[r2SCAN meta-GGA] SrReO₃ (space group #12): V/N = 15.3 A^3/atom
[r2SCAN meta-GGA] Ti₄Se₅S (space group #12): number of 3d electrons per titanium atom in filled states = 2.9, DOS-weighted average of E − E_F over occupied Ti 3d states = -2.84 eV, number of 4p electrons per selenium atom in filled states = 4.5, DOS-weighted average of E − E_F over occupied Se 4p states = -3.35 eV, number of 3p electrons per sulfur atom in filled states = 4.5, DOS-weighted average of E − E_F over occupied S 3p states = -6.39 eV
[r2SCAN meta-GGA] BaZnGa (space group #64): interband ε_2 at 3 eV = 7.3, interband ε_2 at 5 eV = 5.9
[r2SCAN+rVV10] BaCeUS6 (space group P-31c): average Bader volume per Ba atom = 28.7 Å^3, average Bader volume per Ce atom = 18.7 Å^3, average Bader volume per U atom = 17.4 Å^3, average Bader volume per S atom = 33.5 Å^3
[r2SCAN+rVV10 shifted to the HSE06 gap] BiCuP2Se6 (space group R-3): long-wavelength index of refraction = 3.01, electronic contribution to the dielectric constant = 9.08, refractive index at a wavelength of 589 nm = 3.47, zero-frequency electronic birefringence Δn(0) = 0.479, optical anisotropy Δn (589 nm) = 0.660, direct-transition absorption onset at α = 1 × 10⁴ cm⁻¹ = 2.33 eV
[r2SCAN meta-GGA] Sc₂NiGa₈ (space group #123): stiffness matrix element C11 = 177 GPa, stiffness matrix element C12 = 39.5 GPa, stiffness matrix element C13 = 58.8 GPa, stiffness matrix element C33 = 170 GPa, stiffness matrix element C44 = 39.9 GPa, stiffness matrix element C66 = 39.4 GPa
[r2SCAN meta-GGA] Na2YbWO4(PO4) (space group Ibca): density ρ = 5.08 g/cm3
[r2SCAN+rVV10] Ti₂Te₃S (space group #6): compression modulus = 29 GPa